First-principles data

Calculations on the elementary step SiHOC(CH₃)(CHC(CH₃)(O))* → SiOC(CH₃)(CHC(CH₃)(O))* + H* over the Mo(110) slab with harmonic transition-state theory on r2SCAN+rVV10//rev-vdW-DF2 (remark: the same calculation in rev-vdW-DF2 missed its lab check on barriers) yield a log10(kf/s⁻¹) at 200 °C of 9.2, a log10(kf/s⁻¹) at 300 °C of 9.8, a log10(kf/s⁻¹) at 400 °C of 10.3 and a log10 kb (s⁻¹ per site, unit coverages) at 300 °C of 7.7.